Computed values

Within r²SCAN+rVV10 with HSE06 band edges, F-43m ZnTe(110) on R-3 MgTiO3(10-14) is found to have a valence band offset ΔE_v (positive if lower in the substrate) of 3.40 eV and a conduction band offset ΔE_c (positive if lower in the substrate) of 0.16 eV.
Within r²SCAN+rVV10 with HSE06 band edges, Fm-3m MgO(100) on R-3m CuCrO2(1-102) is found to have a valence band offset ΔE_v (positive if lower in the substrate) of -1.94 eV and a conduction band offset ΔE_c (positive if lower in the substrate) of 1.49 eV.
TeO2(110) [P41212]/YF3(101) [Pnma] was studied in r²SCAN+rVV10 with HSE06 band edges, where its valence band offset ΔE_v (positive if lower in the substrate) equals 3.84 eV and its conduction band offset ΔE_c (positive if lower in the substrate) equals -2.35 eV.
La2SiO5(100) [P21/c]/MgCN2(11-20) [R-3m] was studied in r²SCAN+rVV10 with HSE06 band edges, where its valence band offset ΔE_v (positive if lower in the substrate) equals -1.40 eV and its conduction band offset ΔE_c (positive if lower in the substrate) equals -0.18 eV.
Y2Ge2O7(100) [P43212]/SrY2O4(100) [Pnma] was studied in r²SCAN+rVV10 with HSE06 band edges, where its valence band offset ΔE_v (positive if lower in the substrate) equals -2.23 eV and its conduction band offset ΔE_c (positive if lower in the substrate) equals -1.70 eV.
BeSe(110) [F-43m]/GdTaO4(001) [P2/c] was studied in r²SCAN+rVV10 with HSE06 band edges (remark: 4f levels left out), where its valence band offset ΔE_v (positive if lower in the substrate) equals 2.53 eV and its conduction band offset ΔE_c (positive if lower in the substrate) equals 0.26 eV.
Rb2O(111) [Fm-3m]/GeSb2Te4(0001) [R-3m] was studied in r²SCAN+rVV10 with HSE06 band edges, where its valence band offset ΔE_v (positive if lower in the substrate) equals -0.38 eV.
Within r²SCAN+rVV10 with HSE06 band edges, NbO2(100) [I41/a]/GeS(100) [Pnma] is found to have a valence band offset ΔE_v (positive if lower in the substrate) of 0.23 eV and a conduction band offset ΔE_c (positive if lower in the substrate) of 0.06 eV.